{"formula": "hexagonal C3HfSi2", "sg": "P6_3mc", "xc": "PBE", "volume [Å3/atom]": 12}
{"formula": "TiCrCo2Sb2", "sg": "R3m", "xc": "SevenNet-l3i5 (machine-learned potential)", "ΔE_f [eV per atom]": -0.3}
{"formula": "VMoSSeTe2", "sg": "P3m1", "case": "1 + 1 superlattice", "xc": "PBE+D3(BJ)", "ΔE_f [eV per atom]": -0.5}
{"formula": "Pb2Sn2TeSSe2", "sg": "P4/mmm", "case": "2 + 2 superlattice", "xc": "PBEsol", "ΔE_f [eV per atom]": -0.4}
{"formula": "WTe2", "case": "sheet, two layers, parallel, Te over Te", "xc": "rev-vdW-DF2", "electron affinity (EA) [eV]": 3.8}
{"formula": "hexagonal MoS2Se2W", "sg": "P-6m2", "case": "(2+2) SL", "xc": "GFN1-xTB (tight binding)", "remark": "doubtful: it relaxed to a cell whose proportions differ from the given one's by over 8%", "C33 [GPa]": 90.31, "C44 [GPa]": 12.04, "largest normal-mode wavenumber at the simulation cell's Brillouin-zone center [cm^-1]": 398.0, "ν_H": 0.251}
{"formula": "Pd (palladium)", "xc": "RPBE", "remark": "doubtful", "average DOS within approximately ±0.4 eV of the Fermi level [states/eV per atom]": 1.710}
{"formula": "SSeZr", "case": "isolated sheet, 2L, θ = 180°, S atop Zr", "xc": "r2SCAN+rVV10", "calculated minimum direct energy gap [eV]": 1.484}
{"formula": "tetragonal BaO6SrW2", "sg": "P4/mmm", "xc": "PBEsol", "average DOS within approximately ±0.4 eV of the Fermi level [states/eV per atom]": 0.330}
{"formula": "Sb2Se3", "case": "sheet, two layers, turned 180°, Se over a deeper Se", "xc": "PBE+D3(BJ)", "electron affinity (EA) [eV]": 4.8}
{"formula": "tetragonal MoSi4W", "sg": "P4/mmm", "case": "(1+1) SL", "xc": "PBEsol", "volume [Å3/atom]": 13}
{"formula": "RhPt", "sg": "P4/nmm", "case": "2 + 2 superlattice", "xc": "PBE", "volume [Å3/atom]": 15}